First-principles data

crystal  symmetry  system  functional  remark  surface energy [J/m2]
ZrNb2C2 (zirconium niobium carbide)  Immm  (103) slab  r²SCAN  -  2.15
(201)-oriented Ca8Mg8GeO4(AsO4)7F8 surface  C2  -  r²SCAN  perhaps lowered by a distortion  0.71
(120)-oriented ordered HgTe0.75Se0.25 surface  Pmn2_1  -  r2SCAN+rVV10  perhaps lowered by a distortion  0.22
(10-11)-oriented SbTe2 surface  P-3m1  -  r2SCAN+D4  perhaps lowered by a distortion  0.20
(20-21)-oriented C14 W2Ni3Si surface  -  -  r²SCAN  -  3.03
L12 ScAl3  Pm-3m  (100) surface  LDA  -  1.56
Ag8Al3 intermetallic  C2/m  (20-5) slab  r²SCAN  -  1.10
Mn4Co3 intermetallic  R-3  (21-31) slab  r²SCAN  -  2.21
HfTaN (hafnium tantalum nitride)  P4/nmm  (110) slab  r²SCAN  -  2.05
MnGaAl2 intermetallic  I4/mmm  (111) slab  r²SCAN  -  1.03
MnSn intermetallic  P6/mmm  (30-31) slab  r²SCAN  -  1.01
LaCu2Ge2 (lanthanum copper germanide)  I4/mmm  (103) slab  r²SCAN  -  1.01
(123)-oriented scheelite-type LuVO4 surface  -  -  r²SCAN  -  1.10
Sc11Ru4 intermetallic  Fm-3m  (110) slab  r²SCAN  -  1.58
Fe5Sn intermetallic  C2/m  (201) slab  r²SCAN  -  1.88
BaIrO2  Cmcm  (010) surface  r²SCAN  -  0.65